Calculated properties

transition-state theory on rev-vdW-DF2//r2SCAN+rVV10 gives the etch step (*O)SiF3 + CF2(g) → SiF3-CF2-*O (CF2 inserting into the Si-O back bond; once the site has reacted with 2 HF) on OH-terminated a-SiO₂, 4.1 OH/nm² (at a site where one Si atom starts bonded to F at 1.56, F at 1.57, F at 1.57, O at 1.60 Å, 1.45 nm² cell) (remark: r2SCAN+rVV10 missed its lab check on barriers; one patch of a glass that a learned potential made; one site of one small amorphous model; the surface is metastable, as it has a lower form) a log10 of the rate of crossing the barrier in s⁻¹ (from the gas at 1 Torr, per free site, 25 °C) of -5.1, a log10 of the rate of crossing the barrier in s⁻¹ (from the gas at 1 Torr, per free site, 250 °C) of -2.6, a log10 of the rate of crossing the barrier in s⁻¹ (from the gas at 1 Torr, per free site, 600 °C) of -1.2, a log10 of the rate constant of crossing the barrier in s⁻¹ (from the adsorbed state, 25 °C) of -0.1, a log10 of the rate constant of crossing the barrier in s⁻¹ (from the adsorbed state, 250 °C) of 4.5 and a log10 of the rate constant of crossing the barrier in s⁻¹ (from the adsorbed state, 600 °C) of 6.9.
transition-state theory on RPBE//r2SCAN+rVV10 predicts that the etch step (*O)2(*SiH)SiH + HCl(g) → (*O)2SiHCl + *SiH2 (HCl breaking the Si-Si dimer bond; O inserted in two of its back bonds) on Si(100) 2×1 with both atoms of every dimer bearing one H (1.18 nm² cell) (remark: r2SCAN+rVV10 missed its lab check on barriers) has a log10 of the rate of crossing the barrier in s⁻¹ (from the gas at 1 Torr, per free site, 25 °C) of -21.5, a log10 of the rate of crossing the barrier in s⁻¹ (from the gas at 1 Torr, per free site, 250 °C) of -10.9 and a log10 of the rate of crossing the barrier in s⁻¹ (from the gas at 1 Torr, per free site, 600 °C) of -5.2.
transition-state theory on r2SCAN+rVV10 predicts that the reaction Si2H6(g) → Si2H5* + H* (dissociative adsorption) at the two atoms of one dimer (bare Ge and bare Ge) on clean Ge(001)-2×1, strained by −1.5% in its plane (2.48 nm² cell) (remark: this method missed its lab check on barriers) has a log10 of the rate of crossing the barrier in s⁻¹ (from the gas at 1 Torr, per free site, 300 °C) of 1.5, a log10 of the rate of crossing the barrier in s⁻¹ (from the gas at 1 Torr, per free site, 400 °C) of 1.5, a log10 of the rate of crossing the barrier in s⁻¹ (from the gas at 1 Torr, per free site, 500 °C) of 1.6, a log10 of the rate constant of crossing the barrier in s⁻¹ (from the adsorbed state, 300 °C) of 8.3, a log10 of the rate constant of crossing the barrier in s⁻¹ (from the adsorbed state, 400 °C) of 8.9 and a log10 of the rate constant of crossing the barrier in s⁻¹ (from the adsorbed state, 500 °C) of 9.3.
transition-state theory on rev-vdW-DF2//r2SCAN+rVV10 predicts that the etch step (*Ge)(*GeH)(*Si)SiH + H2O(g) → (*GeH)(*Si)SiH(OH) + *GeH (H2O breaking the Si-Ge back bond) on (100) surface of Si₀.₅Ge₀.₅ in the 2×1 reconstruction with one H at each end of every dimer (at the Si that starts bonded to H at 1.49, Si at 2.36, Ge at 2.40 and Ge at 2.45 Å, whose 2.40 Å bond breaks, 1.22 nm² cell) (remark: r2SCAN+rVV10 missed its lab check on barriers; one random arrangement of the alloy) has a log10 of the rate of crossing the barrier in s⁻¹ (from the gas at 1 Torr, per free site, 25 °C) of -16.0, a log10 of the rate of crossing the barrier in s⁻¹ (from the gas at 1 Torr, per free site, 250 °C) of -8.2, a log10 of the rate of crossing the barrier in s⁻¹ (from the gas at 1 Torr, per free site, 600 °C) of -3.9, a log10 of the rate constant of crossing the barrier in s⁻¹ (from the adsorbed state, 25 °C) of -10.3 and a log10 of the rate constant of crossing the barrier in s⁻¹ (from the adsorbed state, 250 °C) of -1.3.